First-principles data

| compound | symmetry | case | expt. | theory | remark | result |
|---|---|---|---|---|---|---|
| Al(IO3)3 | P63, no. 173 | - | - | HSE | - | largest eigenvalue of the κ_l tensor at room temperature (HSE06 + BTE) 1.90 W m⁻¹ K⁻¹ |
| ScGaO3 | C2/m, no. 12 | - | - | PBE0 | - | calculated direct band gap 6.06 eV; crystallographic density D_x 4.59 g cm⁻³; decomposition energy ΔE_d (compound minus competing phases) -10 meV per atom |
| Mn7Pd9 | I4/mmm, no. 139 | (111) face | - | r²SCAN | - | WF 4.56 eV |
| Y4Pt3Ga | Pm | - | - | r²SCAN | - | E_f -1.19 eV per atom |
| Li4Mg | R-3m, no. 166 | - | - | r²SCAN | - | crystallographic density D_x 0.82 g cm⁻³; decomposition energy ΔE_d (compound minus competing phases) 11 meV per atom; cohesive energy E_c 1.61 eV per atom; total DOS at the Fermi energy 0.40 per eV per atom |
| MnZrO3 | R3c, no. 161 | - | - | Boltzmann equation in r2SCAN+U | without scattering by spins | ratio of maximum to minimum directional lattice thermal conductivity at room temperature from the Boltzmann transport equation with r2SCAN+U 1.10; smallest principal value of the lattice thermal conductivity tensor at room temperature from the Boltzmann transport equation with r²SCAN+U 6.93 W m⁻¹ K⁻¹; average κ_lat (r2SCAN+U, 300 K) 7.20 W m⁻¹ K⁻¹ |
| MoN | P63/mmc, no. 194 | - | - | r²SCAN | - | phonon-limited resistivity along the most conductive direction at room temperature 14.03 μΩ-cm |
| rock-salt MgS | Fm-3m | gap: G0W0, wavelength: 589, thickness: 500 | electronic permittivity 5.11 (rock-salt) | r2SCAN with independent particles and G0W0's gap | - | polarization anisotropy of the absorption onset 0.00 eV; optical absorption coefficient α at 589 nm 0.00 per μm; theoretical maximum solar cell efficiency for a film 500 nm thick 0.0 %; high-frequency dielectric constant ε_∞ in the independent-particle approximation 4.66; Abbe no. 30.7 |